{"compound": "reaction NH* + O* → OH* + N* on Si-terminated CoSi2(111) precovered with 9.9 N per nm²", "system": "1.12 nm² cell", "method": "r2SCAN+rVV10//rev-vdW-DF2", "remark": "not checked against measurements; the surface itself rearranges; the layer rearranges into a higher form than its reference, and a lower one may exist; an adsorbed state may be short-lived; may include a further rebuilding of the surface", "reaction energy with each species adsorbed separately [eV]": 0.23}
{"compound": "reaction MoCp2* → Mo(Cp)* + (Cp)* on Mo/Si-terminated tetragonal MoSi2(110)", "method": "optB88-vdW//rev-vdW-DF2", "remark": "this method puts whole depositions too far uphill", "reaction energy with each species adsorbed separately [eV]": 0.05}
{"compound": "β-Si3N4(0001) slab with 6.0 NH2 and 6.0 NH surface sites per nm²", "system": "reaction N-SiHCl2* + H → N-SiCl2* + H2 (hydrogen abstraction by a radical; following N-H* + SiHCl3 → N-SiHCl2* + HCl; the grafted Si is bonded to one NH of the surface), 1.50 nm² cell", "method": "HSE06-D3(BJ)//r2SCAN+rVV10", "remark": "not checked against measurements", "energy of the separated products relative to the separated reactants [eV]": -0.59, "net energy change for adsorption plus surface reaction, starting from separated reactants and excluding product desorption [eV]": -0.66, "ΔE_des (gaseous product) [eV]": 0.07}
{"compound": "otherwise clean silicon (001) surface with (2×1) terraces separated by rebonded SB steps", "system": "reaction CH3* + H* → CH4(g) (recombinative desorption) at the two atoms of the upper terrace's last dimer (Si-CH3 and Si-H), 4.73 nm² cell", "method": "r2SCAN+rVV10", "remark": "not checked against measurements; the steps were kept buckled, though a level form with spins is lower in some methods", "ΔEr to the adsorbed product state, prior to desorption [eV]": 1.69}
{"compound": "α-quartz SiO2(0001) with 9.7 × 10¹⁴ F atoms/cm²", "system": "etch step (*O)SiF3 + CHF3(g) → *OCHF2 + SiF4(g) (CHF3 breaking the last Si-O back bond; once the site has reacted with 1 HF), 1.44 nm² cell", "method": "rev-vdW-DF2//r2SCAN+rVV10", "remark": "not checked against measurements", "energy of the separated products relative to the separated reactants [eV]": 0.00}
{"compound": "elementary step H2O* → OH* + H* on CO-covered Ir(111) with 7.8 preadsorbed CO per nm²", "system": "1.03 nm² cell", "method": "RPBE//rev-vdW-DF2", "remark": "not checked against measurements", "reaction energy with each species adsorbed separately [eV]": 0.51}
{"compound": "surface reaction NH3(ads) → NH2(ads) + H(ads) on Cp-covered Ru(10-15) (1.8 Cp nm⁻²)", "system": "1.69 nm² cell", "method": "RPBE//rev-vdW-DF2", "remark": "not checked against measurements", "reaction energy with each species adsorbed separately [eV]": -0.70}
{"compound": "Si0.5Ge0.5(100)-2×1 with one F saturating the dangling bond of each dimer atom", "system": "etch step (*Ge)(*Si)(*SiF)GeF + F2(g) → (*Ge)(*SiF)GeF2 + *SiF (F2 breaking the Ge-Si back bond), at the Ge that starts bonded to F at 1.75, Si at 2.40, Si at 2.47 and Ge at 2.44 Å, whose 2.40 Å bond breaks, 1.22 nm² cell", "method": "rev-vdW-DF2//r2SCAN+rVV10", "remark": "not checked against measurements; one random arrangement of the alloy", "energy change on forming the product from the separated reactants [eV]": -6.11}
{"compound": "amorphous Ta2O5 surface with an OH density of 4.7 nm⁻²", "system": "reaction O-H* + O-Hf(NEtMe)3* → (O)2Hf(NEtMe)2* + HNEtMe (later ligand exchange; following O-H* + Hf(NEtMe)4 → O-Hf(NEtMe)3* + HNEtMe; the grafted Hf is bonded to one O and one OH of the surface), 1.27 nm² cell", "method": "ωB97M-V//r2SCAN+rVV10", "remark": "not checked against measurements; may be largely strain; one patch of a glass that a learned potential made", "ΔE to the non-interacting products (reaction energy) [eV]": -0.26, "ΔEr to the adsorbed product state, prior to desorption [eV]": -1.33, "energy required to desorb the gaseous product [eV]": 1.07}
{"compound": "reaction Cu(hfac)* → Cu* + hfac* on Al/Cu-terminated η2-CuAl(001) (axes b < c < a)", "system": "hfac: hexafluoroacetylacetonate", "method": "optB88-vdW//rev-vdW-DF2", "remark": "this method puts whole depositions too far uphill", "reaction energy with each species adsorbed separately [eV]": 0.05}
{"compound": "reaction Hf(N(CH3)2)3(NH)* → Hf(N(CH3)2)3N* + H* on Hf/N-terminated HfN(100)", "method": "RPBE//rev-vdW-DF2", "remark": "this method puts whole depositions too far uphill", "reaction energy with each species adsorbed separately [eV]": 0.02}
{"compound": "the reaction HCHO* → CH2* + O* on Mo(110) precovered with 8.9 Cl per nm²", "system": "1.12 nm² cell", "method": "rev-vdW-DF2", "remark": "not checked against measurements; the layer rearranges into a higher form than its reference, and a lower one may exist", "reaction energy with each species adsorbed separately [eV]": -1.38}